First-principles data

Sc substituting for Ni in Ni2SiO4 (Fd-3m) (1 in 16) was studied in r²SCAN, where its net spin magnetic moment per cell equals 29 μ_B and its highest spin magnetic moment among all atomic sites equals 1.672 μ_B.
Within GGA-PBEsol, a 2D form of TeSe2 is found to have an electron affinity (EA) of 3.9 eV.
Within r²SCAN, neutral interstitial H in ordered Cd0.375Hg0.625Te (Cm, No. 8) (pure-element reservoirs, 32-atom supercell) is found to have an E_form of 1.4 eV.
The (001) surface of HfTi5In6 (Immm, No. 71) (d_slab = 12.6 Å) was studied in HSE12, where its work function Φ equals 4.2 eV.